Calculated properties

r2SCAN run on SrPd₆SiAs₃ in P-6m2 finished: volume-normalized absorption cross section of a small nanosphere in water (400–700 nm) = 21 μm²/μm³, volume-normalized absorption cross section of a small nanosphere in water (700–1350 nm) = 5.5 μm²/μm³
r2SCAN+rVV10 run on CsFeP₂S₇ in C2 finished: effective mass of electrons = 6.00 m₀
HSE06 run on Sc₈SiTe₄Se₃ in R-3m finished: calculated band gap = 0.00 eV
r2SCAN run on Ba₃CoN₃ in P6₃/m finished: mean atomic volume = 22.8 A^3/atom
r2SCAN run on VIrSi in Pnma finished: average Bader volume of V = 10.3 Å^3, average Bader volume of Ir = 21.7 Å^3, average Bader volume of Si = 10.1 Å^3
r2SCAN run on MgPtGa in P63/mmc finished: heat of formation = -0.73 eV per atom
r2SCAN shifted to the HSE06 gap run on Rb₂Sn₂Ge₂O₇ in P-3m1 finished: direct absorption edge (α = 1 μm⁻¹) = 4.10 eV, calculated onset–gap separation (E_onset − E_gap) = 0.61 eV, direct absorption edge (α = 10 μm⁻¹) = 4.16 eV, direct optical absorption coefficient α at λ = 589 nm = 0.00 per μm, ideal solar cell efficiency for a 0.5 μm thick absorber with direct absorption only = 0.0 %
r2SCAN+rVV10 run on La₄SiSeS₂ in P2/m finished: Drude plasma frequency = 3.71 eV, Fermi velocity vF (rms) = 6.10 ×10⁵ m/s, bulk resistivity × electron mean free path = 22.5 ×10⁻¹⁶ Ω m², smallest intraband plasma frequency = 3.57 eV, maximum plasma frequency = 3.96 eV, product of resistivity and electron mean free path along the most favourable axis = 20.5 ×10⁻¹⁶ Ω m²
r2SCAN + spin-orbit coupling run on KHS₃ in P2₁ finished: r²SCAN energy gap with spin-orbit interaction = 2.02 eV
r2SCAN run on NdGa₂Al₂ in I4/mmm finished: 3p-projected electron count per Al site in the occupied bands = 2.0, occupied Al 3p band center relative to the Fermi level = -4.30 eV
r2SCAN run on Na₂H₂P₂O₇ in Fddd finished: effective mass of electrons = 0.54 m₀
r2SCAN run on LaCoZn₂Ga in P4/mmm finished: average Bader volume of La = 23.7 Å^3, average Bader volume of Co = 14.9 Å^3, average Bader volume of Zn = 18.5 Å^3, average Bader volume of Ga = 20.4 Å^3